Simulation summary

| Compound | Symmetry | Theory | Remark | Energy difference ΔE with respect to the P-6m2 phase [meV/atom] |
|---|---|---|---|---|
| ZrTiN2 | P4/mmm | PET-OMat-S (machine-learned potential) | - | -68.05 |
| cubic ZrTe (zirconium monotelluride) | Fm-3m, cubic | r2SCAN+SOC | doubtful: it includes the strain energy of another functional's geometry | 430.1 |
| HfTe | I41md | DFT-HSE06 | doubtful: it includes the strain energy of another functional's geometry | 27.88 |
| orthorhombic RuB (ruthenium monoboride) | Immm, orthorhombic | r2SCAN+rVV10 | doubtful: it includes the strain energy of another functional's geometry | 6.59 |
| hexagonal HfS (hafnium monosulfide) | P63mc, hexagonal | MS1 | - | 517.7 |
| hexagonal ZrSe | P63mc, hexagonal | r2SCAN-L | - | 532.3 |